First-principles data

LAK on r²SCAN geometries gives a Zn atom (bonded to 4 O; 3.81 Å from the defect) at an O vacancy holding one H (charge -1; as H on metal; the missing O was bonded to 1 Ga and 2 Zn; nearest metals Ga at 1.8 Å, Zn at 2.1 Å, In at 2.5 Å, Zn at 3.0 Å and Zn at 3.4 Å) in amorphous InGaZnO4 (remark: such values missed their lab check; a learned potential made the glass; metals trap two of the electrons, and in HSE06 such forms are almost never as stable as charge +1; includes a lasting rearrangement of the glass) a quadrupole coupling C_Q of ⁶⁷Zn of -16.6 MHz.